| crystal | symmetry | system | method | remark | result |
|---|---|---|---|---|---|
| IrRhIn2 | No. 123 | neutral antisite Rh on the In sublattice, 32-atom simulation cell | r2SCAN | - | density of states within about 0.4 eV of the Fermi level 0.489 states/eV per atom |
| Sc2Rh5B2Ge | P4/mbm | As substituting for Ge, 1 in 4 | PBEsol | - | density of states within about 0.4 eV of the Fermi level 0.274 states/eV per atom |
| Hf4Ti4C5 | No. 160 | Mo atom occupying a Ti lattice site (3-fold site), with 6.25% molybdenum | PBEsol | doubtful: the average over energy may be far from the value at the Fermi level itself, and can even change the other way | density of states within about 0.4 eV of the Fermi level 0.427 states/eV per atom |
| Ba3Sc2NbO9 | No. 164 | neutral Sc vacancy, 30-atom simulation cell | HSE06 | - | density of states within about 0.4 eV of the Fermi level 0.585 states/eV per atom |
| Au3Ag7Al | P3 | neutral Ag-on-Au antisite, 33-atom cell | r2SCAN | - | density of states within about 0.4 eV of the Fermi level 0.268 states/eV per atom |
| CaMg6Cu6 | No. 12 | neutral Mg vacancy (site 3 of 3), 26-atom simulation cell | LDA | - | density of states within about 0.4 eV of the Fermi level 0.407 states/eV per atom |
| Pt2Cu3Al4 | No. 10 | neutral B interstitial defect, 36-atom simulation cell | HISS | - | density of states within about 0.4 eV of the Fermi level 0.273 states/eV per atom |
| SrPd4Ag | No. 216 | Zr atom occupying a Sr lattice site, on 1 of 4 sublattice sites | r²SCAN+SOC | - | density of states within about 0.4 eV of the Fermi level 0.617 states/eV per atom |
| Y3PtZn2 | No. 164 | - | r²SCAN+SOC | - | density of states within about 0.4 eV of the Fermi level 0.546 states/eV per atom |
| Ba3ScPb2O9 | No. 164 | neutral Ba vacancy (site 2 of 2), 30-atom simulation cell | SG4 | - | density of states within about 0.4 eV of the Fermi level 0.857 states/eV per atom |
| LaAuZnAs2 | No. 156 | Ga atom occupying a Zn lattice site, on 1 of 9 sublattice sites | PBEsol | - | density of states within about 0.4 eV of the Fermi level 0.167 states/eV per atom |
| Mn2Fe4PdNi5 | No. 10 | neutral antisite Mn on the Ni sublattice (next to 4 Fe, 4 Mn, 2 Ni and 2 Pd), 24-atom simulation cell | HSEsol | - | density of states within about 0.4 eV of the Fermi level 0.329 states/eV per atom; spin polarisation near the Fermi level -32.43 %; net spin moment of the cell 49.97 μB; largest spin moment on one atom 3.798 μB |
| Ru3Pt5 | P4/mmm | Ag substituting for Ru (site 2 of 2), 16.7% Ag | optB86b-vdW | - | density of states within about 0.4 eV of the Fermi level 1.316 states/eV per atom |
| ScAgSn | No. 186 | Cd atom occupying a Sn lattice site, on 1 of 12 sublattice sites | r2SCAN | - | density of states within about 0.4 eV of the Fermi level 0.306 states/eV per atom |
| fluorite-type americium(IV) oxide | - | N atom occupying an O lattice site, on 1 of 16 sublattice sites | HSE06 | doubtful | density of states within about 0.4 eV of the Fermi level 0.312 states/eV per atom; spin polarisation near the Fermi level 100 % |
| yuanjiangite (AuSn) | - | Ti atom occupying a Sn lattice site, on 1 of 16 sublattice sites | r2SCAN | - | density of states within about 0.4 eV of the Fermi level 0.383 states/eV per atom; spin polarisation near the Fermi level 13.31 %; net spin moment of the cell 1.642 μB; largest spin moment on one atom 1.191 μB |
| Zr4FeGa | No. 124 | neutral C interstitial defect, 24-atom simulation cell | rMS-RPBEl | - | density of states within about 0.4 eV of the Fermi level 1.077 states/eV per atom |
| Hf3Ti2NbCoSb2 | No. 38 | - | HSE12s | - | density of states within about 0.4 eV of the Fermi level 0.498 states/eV per atom; energy of mixing from Hf3Ti3CoSb2 and Hf3Nb3CoSb2 in the P-62m structure -4.016 meV/atom |
| MgTi2C | No. 166 | - | HSE06 | - | density of states within about 0.4 eV of the Fermi level 0.380 states/eV per atom |
| Ca5Si2Bi | No. 69 | neutral Bi vacancy, 32-atom simulation cell | r2SCAN | - | density of states within about 0.4 eV of the Fermi level 0.317 states/eV per atom |
| Sc3Ni3LiZn2Al3 | Imm2 | - | r2SCAN | - | density of states within about 0.4 eV of the Fermi level 0.478 states/eV per atom; shear modulus (Hill average) 54.33 GPa; Young's modulus (Hill average) 140.0 GPa; energy of mixing from ScNiZnAl and ScNiLiAl in the F-43m structure -7.741 meV/atom; Poisson's ratio (Hill average) 0.289; longitudinal speed of sound in a polycrystal 6.026 km/s |
| W2Mn4GeSi | No. 123 | - | HSEsol | - | density of states within about 0.4 eV of the Fermi level 0.181 states/eV per atom |
| CaNi4B | No. 191 | - | LDA | - | density of states within about 0.4 eV of the Fermi level 0.902 states/eV per atom |
| D03 Fe3Ga | Fm-3m | In substituting for Fe (next to 4 Fe and 4 Ga), 1 in 24 | r²SCAN+rVV10 | - | density of states within about 0.4 eV of the Fermi level 0.667 states/eV per atom; spin polarisation near the Fermi level -49.98 %; net spin moment of the cell 57.98 μB; largest spin moment on one atom 2.702 μB |
| MgRh2Zn | No. 123 | - | PBEsol | - | density of states within about 0.4 eV of the Fermi level 0.864 states/eV per atom |
| ScZr5N6 | No. 12 | - | r2SCAN | - | density of states within about 0.4 eV of the Fermi level 0.298 states/eV per atom |
| CuAl2-type Ta2Ni | I4/mcm | - | HSE06 | - | density of states within about 0.4 eV of the Fermi level 0.673 states/eV per atom |
| PtSSe | No. 156 | - | rev-vdW-DF2 | - | density of states within about 0.4 eV of the Fermi level 0.236 states/eV per atom |
| W2NCl8 | No. 2 | C atom occupying a N lattice site, on 1 of 4 sublattice sites | HSE06 | - | density of states within about 0.4 eV of the Fermi level 0.232 states/eV per atom |
| TiTaNb2N4 | No. 99 | neutral Ti vacancy, 32-atom simulation cell | v2-sregTM | - | density of states within about 0.4 eV of the Fermi level 0.384 states/eV per atom |
| YSi3 | No. 139 | In atom occupying an Y lattice site (17-fold site), on 1 of 8 sublattice sites | HSE06 | - | density of states within about 0.4 eV of the Fermi level 0.292 states/eV per atom |
| TiCuNi4 | R3m | - | PBEsol | - | density of states within about 0.4 eV of the Fermi level 1.120 states/eV per atom; shear modulus (Hill average) 95.79 GPa; Young's modulus (Hill average) 248.6 GPa; highest zone-centre vibration of the computed cell 457.1 cm⁻¹; energy of mixing from TiCu5 and TiNi5 in the F-43m structure 2.851 meV/atom; Poisson's ratio (Hill average) 0.298 |